Mg4Rh5Ge (space group P4/mmm) was studied in r²SCAN, where its ωp equals 5.23 eV, its root mean square (RMS) electron velocity on the Fermi surface equals 6.83 ×10⁵ m/s, its ρλ equals 12.7 ×10⁻¹⁶ Ω m², its plasma frequency along the direction where it is lowest equals 3.70 eV, its maximum Drude plasma frequency equals 5.85 eV and its ρλ product along the best axis equals 10.0 ×10⁻¹⁶ Ω m².
Within r²SCAN, Ba2Zn5Si (space group Cmcm) is found to have a Ba 5d partial density of states at the Fermi level per eV per Ba atom of 0.89, a Zn 3d partial density of states at the Fermi level per eV per Zn atom of 0.006 and a Si 3p partial density of states at the Fermi level per eV per Si atom of 0.43.
Within r²SCAN+rVV10, BeIn2Br4 (space group P2_1/m) is found to have an avg. Bader vol. (Be) of 2.1 Å³, an avg. Bader vol. (In) of 30.3 Å³ and an avg. Bader vol. (Br) of 36.0 Å³.
Sr2MnNbO6 (space group C2/m) was studied in HSE06, where its calculated Eg^dir equals 2.72 eV.
Within r²SCAN, FrZn2F6 (space group P-31m) is found to have a magnitude of the Zn spin magnetic moment with spin-orbit coupling of 0.16 μ_B and a total spin magnetization with SOC of 0.99 μB per formula unit.
Zr4PdCu3 (space group Cm) was studied in r²SCAN, where its atomic volume equals 17.8 Å^3/atom.
Y4InGa12 (space group Im-3m) was studied in r²SCAN, where its G-modulus equals 23.0 GPa, its Young's modulus equals 62.5 GPa, its Poisson coefficient equals 0.36, its ρ equals 6.49 g/cm3, its bulk modulus equals 73.0 GPa and its elastic anisotropy (universal index) equals 1.2.
C9H8ClCoN3O3 (space group Cc) was studied in r²SCAN+rVV10, where its conduction-band density-of-states effective mass equals 9.7 m_e, its effective conduction band density of states (300 K) equals 7.6e+20 per cm³, its energy of the next same-spin conduction band above the lowest conduction band equals 0.00 eV, its spin splitting between the conduction band edges equals 0.26 eV, its hole effective mass equals 7.1 m_e and its mh* (DOS) equals 3.7 m_e.
Within r²SCAN+rVV10, Y8PtGe3Te4 (space group R-3m) is found to have a σ_abs/V for a small spherical nanoparticle in water at λ = 400–700 nm of 13 μm²/μm³ and a σ_abs/V for a small spherical nanoparticle in water at λ = 700–1350 nm of 6.8 μm²/μm³.
Within r²SCAN, SrBiSbO6 (space group P-31c) is found to have a K/G of 2.11, a longitudinal wave velocity of 4.90 km/s, a transverse acoustic velocity of 2.64 km/s, an average sound speed v_avg of 2.95 km/s, a Debye temperature of 354 K and a theoretical minimum κL of 0.92 W m⁻¹ K⁻¹.
MgFe5Rh6 (space group Immm) was studied in r²SCAN, where its total magnetic moment per atom equals 1.88 μ_B/atom.
NbReSi (space group Ima2) was studied in r²SCAN, where its Re–Si nearest-neighbor distance equals 2.42 angstrom and its Nb–Si nearest-neighbor distance equals 2.62 angstrom.
Within r²SCAN, ScMn4P2 (space group P4_2/mnm) is found to have a DOS(EF) of 0.52 per eV per atom.
Within r²SCAN+rVV10, YCuSnTe3 (space group Pnma) is found to have a principal component of the electric field gradient at the tin site of 3.33 ×10²¹ V/m² and a η of the EFG at Sn of 0.56.
Within r²SCAN+rVV10, C13H11N3O (space group P-1) is found to have a G-modulus of 5.9 GPa, a Young's modulus of 15.5 GPa, a Poisson coefficient of 0.31, a ρ of 1.43 g/cm3, a bulk modulus of 11.7 GPa and an elastic anisotropy (universal index) of 5.1.
Sm3WO6(BO3) (space group P63) was studied in r²SCAN, where its compression modulus equals 139 GPa.
Within r²SCAN, Ca2LaCu2Al7 (space group R-3m) is found to have a σ_abs/V for a small spherical nanoparticle in water at λ = 400–700 nm of 15 μm²/μm³ and a σ_abs/V for a small spherical nanoparticle in water at λ = 700–1350 nm of 4.4 μm²/μm³.
YSc5Pd6 (space group Cmmm) was studied in r²SCAN, where its product of resistivity and electron mean free path along the least favourable axis equals 9.91 ×10⁻¹⁶ Ω m².
Within r²SCAN, Hf3Rh4Ag (space group R-3m) is found to have a wavelength of the reflectance dip of 560 nm and a minimum reflectance of the dip of 40 %.
Tl3CuZn2F9 (space group C2/m) was studied in r²SCAN, where its atomic volume equals 14.1 Å^3/atom.
Li2PbThBr8 (space group P-1) was studied in r²SCAN+rVV10 shifted to the HSE06 gap, where its RI (long-wavelength limit) equals 1.92, its optical permittivity ε_opt equals 3.67, its refractive index at 589 nm equals 1.97, its long-wavelength Δn equals 0.078, its double refraction for 589 nm light equals 0.091 and its Abbe number equals 23.
Eu2VSbO7 (space group Ima2) was studied in r²SCAN, where its Eu 5d partial density of states at the Fermi level per eV per Eu atom equals 0.063, its Eu 4f partial density of states at the Fermi level per eV per Eu atom equals 3.86, its V 3d partial density of states at the Fermi level per eV per V atom equals 1.23, its Sb 5s partial density of states at the Fermi level per eV per Sb atom equals 0.008, its Sb 5p partial density of states at the Fermi level per eV per Sb atom equals 0.019 and its O 2p partial density of states at the Fermi level per eV per O atom equals 0.11.
NiCu3Al6 (space group P3m1) was studied in r²SCAN, where its Ni 3d partial density of states at the Fermi level per eV per Ni atom equals 0.31, its Cu 3d partial density of states at the Fermi level per eV per Cu atom equals 0.069 and its Al 3p partial density of states at the Fermi level per eV per Al atom equals 0.25.
Within r²SCAN, Mn3Pt7 (space group C2/m) (remark: metallic, and in good metals electrons carry most of the heat) is found to have a K/G of 2.49, a longitudinal wave velocity of 4.37 km/s, a transverse acoustic velocity of 2.23 km/s, an average sound speed v_avg of 2.50 km/s, a Debye temperature of 302 K and a theoretical minimum κL of 0.81 W m⁻¹ K⁻¹.